Relaxed structures from a DFT study of Ni on Ga's site at the Ga core of the perfect 60° dislocation in GaP (F-43m)

They can include metastable forms and reference structures, such as a clean host or a free molecule. Learned potentials proposed many of the starting structures, and made any amorphous part.

The defect in the dipole's cell (Ga287NiP288, charge -2, net moment 1 μB), relaxed in r2SCAN:
576
Lattice="18.2202 -18.9769 -0.8794 21.7806 18.9769 0.4988 0 0 15.4207" pbc="T T T"
P 23.882 -0.41 -0.232
Ga 26.059 0.405 -0.201
P 22.129 -3.563 -0.009
Ga 17.628 -2.763 -0.019
Ga 24.349 -2.751 0.001
P 20.069 -6.72 0.142
Ga 22.288 -5.929 0.12
P 15.475 -3.599 0.067
P 19.838 -16.212 0.199
Ga 22.128 -15.414 0.195
P 22.291 -13.042 0.22
Ga 24.565 -12.28 0.235
P 17.903 -9.885 0.25
P 24.617 -9.886 0.211
Ga 20.119 -9.086 0.204
Ga 26.871 -9.078 0.248
P 26.871 -6.665 0.181
Ga 15.639 -5.946 0.204
Ga 29.12 -5.771 0.243
P 29.137 -3.347 0.157
Ga 15.468 -15.416 0.27
P 15.639 -13.054 0.316
Ga 17.854 -12.248 0.253
P 10.659 -0.65 0.264
Ga 13.526 -9.11 0.367
P 13.472 -6.781 0.365
Ga 11.184 -2.92 0.389
P 11.333 -9.885 0.491
Ga 31.517 -2.623 0.477
Ga 9.105 -6.127 0.594
P 38.861 -0.42 0.638
P 6.883 -6.779 0.699
P 9.094 -3.837 0.712
Ga 4.973 -2.749 0.848
Ga 34.329 0.473 0.751
P 35.018 2.774 0.844
P 31.876 -0.295 0.881
Ni 29.586 0.657 0.891
Ga 33.118 6.777 0.94
P 5.507 -0.428 1.04
Ga 7.859 0.3 1.048
Ga 1.144 0.42 1.013
Ga 30.891 3.817 0.999
P 30.903 6.12 1.037
P 8.484 2.631 1.108
P 28.86 2.795 1.075
Ga 28.669 9.883 1.131
Ga 10.913 3.319 1.229
P 10.881 5.773 1.209
Ga 26.514 6.806 1.207
P 13.134 9.08 1.228
P 26.464 9.134 1.224
Ga 24.516 3.577 1.347
P 24.353 5.938 1.299
Ga 13.13 6.658 1.278
P 19.878 9.077 1.329
Ga 15.39 9.878 1.3
Ga 22.096 9.881 1.307
P 22.144 12.245 1.339
P 15.447 12.268 1.308
Ga 24.36 13.064 1.302
P 15.633 2.729 1.405
P 22.347 2.749 1.443
Ga 17.854 3.541 1.433
P 17.704 5.913 1.355
Ga 19.925 6.708 1.351
Ga 17.716 13.038 1.352
P 17.899 15.406 1.413
P 24.525 15.423 1.381
Ga 20.182 16.211 1.424
P 13.87 -0.507 1.495
P 27.586 -0.241 1.565
Ga 16.025 0.371 1.586
P 20.55 -0.417 1.668
Ga 22.732 0.395 1.653
P 18.767 -3.567 1.93
Ga 20.959 -2.765 1.891
P 25.591 -3.503 1.957
Ga 14.35 -2.805 1.976
Ga 27.83 -2.562 1.984
Ga 18.768 -15.407 2.134
Ga 21.186 -12.245 2.149
P 21.241 -9.874 2.134
Ga 23.482 -9.085 2.128
P 16.748 -6.736 2.132
P 23.452 -6.706 2.062
Ga 18.94 -5.927 2.062
Ga 25.689 -5.879 2.083
P 16.524 -16.232 2.172
P 18.945 -13.042 2.172
P 27.997 -9.92 2.194
Ga 16.807 -9.089 2.182
P 30.265 -6.625 2.202
Ga 14.583 -12.238 2.258
P 14.612 -9.894 2.281
Ga 12.371 -6.023 2.31
Ga 32.549 -5.877 2.348
P 12.257 -3.703 2.295
Ga 10.225 -9.154 2.44
P 32.691 -3.495 2.386
P 10.202 -6.847 2.495
Ga 35.027 -2.748 2.46
P 35.521 -0.409 2.564
Ga 37.813 0.404 2.562
Ga 5.841 -5.966 2.651
Ga 8.138 -2.968 2.679
P 5.926 -3.627 2.751
Ga 34.046 3.642 2.796
P 2.184 -0.398 2.937
P 31.85 2.963 2.917
P 34.163 5.976 2.851
P 8.755 -0.701 3.001
Ga 4.48 0.411 2.965
Ga 30.88 0.772 2.951
P 5 2.75 2.999
Ga 7.357 3.474 3.03
Ga 27.756 3.659 2.971
P 7.462 5.871 3.049
Ga 29.797 6.836 2.979
P 29.773 9.149 3.037
P 27.631 6.006 3.078
Ga 9.75 6.628 3.116
Ga 12.01 9.927 3.136
P 12.176 2.613 3.194
P 14.309 5.886 3.228
Ga 23.249 6.725 3.229
P 16.522 9.079 3.237
P 23.191 9.086 3.226
Ga 25.384 9.91 3.165
P 25.411 12.254 3.215
Ga 12.621 0.242 3.313
P 25.637 2.775 3.255
Ga 14.418 3.495 3.294
P 21.051 5.919 3.282
Ga 16.551 6.696 3.269
Ga 18.763 9.868 3.257
P 18.82 12.24 3.278
Ga 21.061 13.042 3.276
P 21.247 15.407 3.342
Ga 23.494 16.238 3.324
Ga 26.197 0.438 3.384
P 19.021 2.75 3.381
Ga 21.218 3.553 3.351
P 17.209 -0.421 3.561
P 23.981 -0.391 3.563
Ga 19.39 0.393 3.555
P 22.14 -3.552 3.845
Ga 17.628 -2.762 3.835
Ga 24.362 -2.738 3.832
P 15.476 -3.598 3.922
Ga 22.13 -15.412 4.049
P 20.074 -6.715 3.997
P 26.888 -6.644 4.033
Ga 22.294 -5.921 3.972
P 29.186 -3.291 3.992
P 19.84 -16.21 4.053
Ga 15.485 -15.417 4.114
P 22.295 -13.039 4.075
Ga 24.569 -12.275 4.089
Ga 17.859 -12.247 4.107
P 17.907 -9.883 4.105
P 24.623 -9.879 4.065
Ga 20.122 -9.082 4.059
Ga 26.879 -9.063 4.101
Ga 15.639 -5.946 4.059
Ga 29.143 -5.733 4.094
P 10.658 -0.651 4.12
P 15.646 -13.055 4.168
Ga 13.525 -9.109 4.222
P 13.472 -6.78 4.221
Ga 11.182 -2.921 4.245
P 11.331 -9.88 4.348
Ga 31.628 -2.605 4.314
Ga 9.104 -6.128 4.449
P 38.855 -0.413 4.49
P 32.279 -0.296 4.548
Ga 34.547 0.417 4.518
P 6.881 -6.781 4.555
P 9.093 -3.838 4.567
Ga 4.971 -2.749 4.704
P 35.056 2.757 4.679
Ga 30.891 3.857 4.85
Ga 33.114 6.784 4.795
P 5.504 -0.428 4.896
Ga 7.857 0.3 4.904
Ga 1.141 0.422 4.868
P 30.89 6.148 4.902
P 8.484 2.631 4.963
P 28.735 3.056 4.984
Ga 26.529 6.772 5.022
Ga 28.668 9.879 4.985
Ga 10.913 3.32 5.084
P 10.882 5.774 5.064
P 24.36 5.93 5.146
Ga 13.131 6.659 5.133
P 13.135 9.082 5.084
P 26.47 9.109 5.065
Ga 24.52 3.57 5.171
P 17.705 5.914 5.21
Ga 19.927 6.708 5.205
P 19.878 9.078 5.185
Ga 15.391 9.88 5.156
Ga 22.097 9.88 5.161
P 22.144 12.245 5.195
P 15.447 12.271 5.163
Ga 17.715 13.042 5.207
Ga 24.359 13.065 5.158
P 24.523 15.423 5.238
P 15.635 2.729 5.26
P 22.353 2.747 5.284
Ga 17.856 3.541 5.285
P 17.898 15.413 5.265
Ga 20.182 16.217 5.278
P 13.869 -0.506 5.35
Ga 16.024 0.371 5.441
Ga 29.201 0.822 5.363
P 20.582 -0.413 5.504
P 27.223 -0.335 5.466
Ga 22.778 0.398 5.454
Ga 20.963 -2.762 5.741
P 18.771 -3.564 5.783
P 25.594 -3.504 5.809
Ga 14.35 -2.805 5.831
Ga 27.854 -2.625 5.836
P 23.455 -6.702 5.916
Ga 18.942 -5.925 5.916
Ga 25.695 -5.882 5.935
P 16.531 -16.23 6.027
Ga 18.774 -15.406 5.99
P 18.948 -13.04 6.026
Ga 21.189 -12.243 6.003
P 21.244 -9.871 5.988
P 27.999 -9.915 6.047
Ga 16.808 -9.089 6.037
Ga 23.485 -9.083 5.982
P 16.75 -6.735 5.986
Ga 14.589 -12.24 6.109
P 14.613 -9.896 6.134
P 30.268 -6.615 6.056
Ga 12.371 -6.023 6.165
Ga 32.554 -5.874 6.207
P 12.257 -3.702 6.15
Ga 10.225 -9.151 6.297
P 32.709 -3.489 6.257
Ga 35.046 -2.746 6.326
P 10.201 -6.845 6.352
P 35.558 -0.411 6.45
Ga 37.835 0.403 6.44
Ga 5.84 -5.968 6.506
Ga 8.136 -2.969 6.535
Ga 31.318 0.656 6.504
P 5.924 -3.628 6.607
Ga 34.073 3.635 6.62
P 31.88 2.946 6.727
P 34.17 5.971 6.696
P 2.179 -0.395 6.794
Ga 4.477 0.412 6.821
Ga 29.796 6.849 6.85
P 8.754 -0.701 6.857
P 5.001 2.751 6.854
Ga 7.357 3.475 6.886
Ga 27.66 3.764 6.925
P 7.463 5.873 6.904
P 29.771 9.159 6.899
P 12.177 2.613 7.049
P 27.605 6.08 6.969
Ga 9.751 6.63 6.971
Ga 12.011 9.932 6.99
Ga 25.389 9.895 7.011
P 25.586 2.796 7.135
Ga 14.419 3.495 7.149
P 14.31 5.886 7.083
P 21.056 5.916 7.134
Ga 16.552 6.696 7.125
Ga 23.254 6.721 7.079
P 16.522 9.08 7.093
P 23.193 9.082 7.079
Ga 18.763 9.87 7.113
P 18.819 12.243 7.134
P 25.412 12.244 7.066
Ga 21.06 13.044 7.132
Ga 12.621 0.242 7.168
P 19.026 2.749 7.233
Ga 21.223 3.55 7.201
P 21.244 15.41 7.198
Ga 23.492 16.24 7.18
Ga 26.048 0.472 7.347
P 17.219 -0.421 7.409
P 23.897 -0.408 7.447
Ga 19.405 0.393 7.396
P 22.136 -3.558 7.699
Ga 17.629 -2.763 7.689
Ga 24.359 -2.75 7.69
Ga 22.292 -5.926 7.827
P 15.476 -3.599 7.777
P 19.843 -16.21 7.91
Ga 22.131 -15.412 7.906
P 22.295 -13.038 7.931
Ga 24.569 -12.276 7.945
P 24.623 -9.879 7.92
Ga 20.122 -9.084 7.913
P 20.072 -6.717 7.852
P 26.884 -6.648 7.89
Ga 15.638 -5.948 7.913
P 29.173 -3.295 7.862
Ga 15.487 -15.419 7.966
P 15.645 -13.056 8.022
Ga 17.859 -12.248 7.961
P 17.906 -9.885 7.959
Ga 26.879 -9.068 7.956
Ga 29.139 -5.747 7.952
P 10.657 -0.65 7.976
Ga 13.523 -9.115 8.075
P 13.471 -6.785 8.075
Ga 11.182 -2.92 8.1
P 11.328 -9.892 8.2
Ga 31.616 -2.623 8.179
Ga 9.104 -6.126 8.306
P 6.881 -6.778 8.413
P 9.093 -3.837 8.423
P 38.863 -0.415 8.366
P 32.221 -0.301 8.425
Ga 34.523 0.424 8.384
P 35.049 2.759 8.528
Ga 4.969 -2.748 8.559
Ga 33.115 6.769 8.643
Ga 1.145 0.422 8.734
Ga 30.905 3.803 8.683
P 30.894 6.106 8.746
P 5.5 -0.427 8.753
Ga 7.855 0.3 8.759
P 8.483 2.632 8.819
P 28.737 3.036 8.849
Ga 28.666 9.884 8.847
Ga 10.913 3.32 8.939
P 10.882 5.775 8.918
Ga 26.508 6.8 8.917
P 13.135 9.083 8.938
P 26.463 9.129 8.936
P 24.348 5.939 9.013
Ga 13.131 6.659 8.988
P 19.879 9.077 9.039
Ga 15.391 9.881 9.013
Ga 22.098 9.879 9.015
P 22.143 12.245 9.049
P 15.447 12.274 9.022
Ga 24.359 13.062 9.01
P 15.638 2.728 9.114
Ga 17.86 3.54 9.14
Ga 24.492 3.583 9.066
P 17.707 5.912 9.064
Ga 19.929 6.707 9.06
Ga 17.717 13.042 9.068
P 17.902 15.411 9.134
P 24.521 15.423 9.092
Ga 20.185 16.216 9.14
P 13.874 -0.507 9.202
P 22.335 2.747 9.152
Ga 16.031 0.37 9.292
Ga 22.732 0.398 9.341
P 20.552 -0.42 9.37
P 27.169 -0.343 9.365
P 18.768 -3.568 9.638
Ga 20.96 -2.767 9.598
Ga 29.064 0.885 9.619
P 25.582 -3.511 9.67
Ga 14.351 -2.806 9.685
Ga 27.839 -2.647 9.714
Ga 18.771 -15.407 9.845
P 21.242 -9.873 9.843
Ga 23.484 -9.087 9.837
P 16.748 -6.737 9.841
P 23.451 -6.706 9.772
Ga 18.939 -5.928 9.771
Ga 25.69 -5.892 9.793
P 16.526 -16.232 9.882
P 18.946 -13.041 9.882
Ga 21.187 -12.245 9.859
P 27.998 -9.918 9.903
Ga 16.807 -9.091 9.891
P 30.265 -6.619 9.914
Ga 14.59 -12.239 9.964
P 14.612 -9.897 9.989
Ga 12.371 -6.025 10.019
P 12.257 -3.704 10.004
Ga 32.551 -5.875 10.066
P 32.695 -3.487 10.126
Ga 10.225 -9.156 10.15
P 10.201 -6.849 10.205
Ga 35.036 -2.746 10.189
P 35.515 -0.406 10.325
Ga 37.811 0.404 10.304
Ga 5.84 -5.964 10.363
Ga 8.138 -2.967 10.39
Ga 31.316 0.693 10.394
P 5.925 -3.625 10.461
Ga 34.086 3.64 10.476
P 31.889 2.96 10.591
P 34.169 5.973 10.552
P 8.757 -0.7 10.71
P 2.175 -0.396 10.66
Ga 4.475 0.412 10.681
P 4.998 2.751 10.712
Ga 7.356 3.475 10.742
Ga 29.805 6.829 10.7
P 29.774 9.143 10.749
Ga 27.677 3.744 10.831
P 7.462 5.872 10.759
P 27.612 6.064 10.834
Ga 9.75 6.628 10.826
Ga 12.011 9.927 10.845
P 12.178 2.613 10.903
P 14.311 5.885 10.936
Ga 23.247 6.724 10.949
P 16.523 9.08 10.948
P 23.19 9.085 10.938
Ga 25.381 9.912 10.876
P 25.41 12.255 10.924
Ga 12.625 0.242 11.021
P 25.587 2.798 11.007
Ga 14.421 3.494 11.002
P 21.051 5.916 10.994
Ga 16.553 6.695 10.979
Ga 18.764 9.87 10.969
P 18.819 12.244 10.993
Ga 21.06 13.044 10.989
Ga 23.491 16.238 11.037
P 19.022 2.748 11.094
Ga 21.218 3.552 11.073
P 21.243 15.41 11.06
P 17.21 -0.423 11.268
P 23.873 -0.413 11.318
Ga 19.393 0.392 11.264
Ga 26.016 0.474 11.273
Ga 17.627 -2.764 11.545
P 15.475 -3.601 11.632
P 22.13 -3.562 11.556
Ga 24.35 -2.755 11.558
P 20.069 -6.72 11.707
P 26.877 -6.656 11.747
Ga 22.288 -5.929 11.684
P 29.153 -3.308 11.726
P 19.831 -16.211 11.769
Ga 15.488 -15.42 11.822
Ga 22.125 -15.414 11.763
P 22.291 -13.041 11.787
Ga 24.566 -12.279 11.8
Ga 17.858 -12.249 11.816
P 17.904 -9.886 11.814
P 24.619 -9.883 11.776
Ga 20.12 -9.086 11.769
Ga 26.876 -9.075 11.813
Ga 15.637 -5.949 11.768
Ga 29.13 -5.761 11.812
P 10.661 -0.65 11.827
P 15.644 -13.057 11.878
Ga 13.522 -9.116 11.931
P 13.47 -6.786 11.93
Ga 11.183 -2.921 11.954
P 11.326 -9.894 12.055
Ga 31.581 -2.635 12.05
Ga 9.105 -6.128 12.159
P 38.827 -0.411 12.236
P 6.883 -6.78 12.264
P 9.094 -3.838 12.277
P 32.133 -0.296 12.326
Ga 34.474 0.428 12.271
Ga 4.973 -2.748 12.414
P 35.051 2.758 12.385
Ga 33.109 6.767 12.5
P 5.508 -0.428 12.606
Ga 7.86 0.3 12.613
Ga 1.126 0.422 12.595
Ga 30.893 3.789 12.559
P 30.891 6.096 12.605
P 8.485 2.631 12.673
P 28.753 2.971 12.742
Ga 28.669 9.88 12.698
Ga 10.915 3.319 12.793
P 10.882 5.773 12.773
Ga 13.132 6.656 12.842
Ga 26.509 6.803 12.774
P 13.136 9.079 12.792
P 26.463 9.132 12.787
P 17.704 5.912 12.92
P 24.351 5.935 12.873
Ga 19.926 6.707 12.918
P 19.879 9.076 12.895
Ga 15.39 9.88 12.868
Ga 22.096 9.88 12.872
P 22.144 12.245 12.904
P 15.444 12.273 12.88
Ga 17.713 13.045 12.925
Ga 24.359 13.066 12.868
P 24.525 15.423 12.947
P 15.634 2.728 12.97
P 22.346 2.75 13.016
Ga 17.855 3.54 12.998
Ga 24.514 3.576 12.959
P 17.889 15.418 12.998
Ga 20.174 16.218 12.999
P 13.871 -0.507 13.059
P 20.553 -0.417 13.232
P 27.149 -0.349 13.247
Ga 16.026 0.37 13.151
Ga 22.735 0.401 13.22
P 18.766 -3.567 13.494
P 25.575 -3.516 13.53
Ga 14.351 -2.806 13.541
Ga 20.958 -2.766 13.457
P 23.446 -6.711 13.628
Ga 18.94 -5.927 13.627
Ga 27.831 -2.646 13.586
P 16.506 -16.233 13.749
Ga 18.758 -15.41 13.705
P 18.94 -13.044 13.739
Ga 21.183 -12.248 13.715
P 21.238 -9.876 13.699
Ga 16.809 -9.087 13.747
Ga 23.48 -9.09 13.694
P 16.748 -6.735 13.697
Ga 25.684 -5.895 13.652
Ga 14.595 -12.231 13.82
P 14.615 -9.89 13.845
P 27.996 -9.922 13.759
P 30.26 -6.631 13.77
Ga 12.372 -6.023 13.874
Ga 32.542 -5.875 13.922
P 12.257 -3.703 13.859
Ga 28.941 0.914 13.881
Ga 10.228 -9.154 14.006
P 32.672 -3.487 13.99
P 10.203 -6.847 14.06
Ga 35.008 -2.737 14.051
Ga 5.842 -5.966 14.216
Ga 8.139 -2.968 14.245
P 35.429 -0.39 14.228
Ga 37.76 0.406 14.176
P 5.926 -3.627 14.316
Ga 31.336 0.742 14.329
Ga 34.11 3.661 14.332
P 34.177 5.988 14.408
P 2.186 -0.399 14.504
Ga 4.482 0.411 14.531
P 31.923 2.992 14.459
P 8.757 -0.701 14.566
P 5 2.75 14.565
Ga 7.357 3.474 14.596
P 7.462 5.87 14.614
Ga 29.804 6.838 14.557
P 29.777 9.151 14.602
Ga 27.731 3.769 14.727
P 27.612 6.082 14.686
Ga 9.75 6.625 14.681
Ga 12.009 9.921 14.699
Ga 25.383 9.909 14.731
P 12.176 2.613 14.759
P 14.309 5.885 14.793
P 21.051 5.917 14.849
Ga 16.551 6.694 14.835
Ga 23.248 6.729 14.803
P 16.522 9.077 14.802
P 23.19 9.088 14.792
Ga 18.763 9.867 14.822
P 18.821 12.239 14.844
P 25.411 12.253 14.779
Ga 21.062 13.041 14.842
Ga 12.623 0.242 14.878
P 19.019 2.749 14.949
P 25.637 2.77 14.869
Ga 14.418 3.494 14.859
Ga 21.216 3.552 14.929
P 21.248 15.406 14.908
Ga 23.495 16.237 14.89
P 17.209 -0.422 15.125
Ga 19.391 0.394 15.123
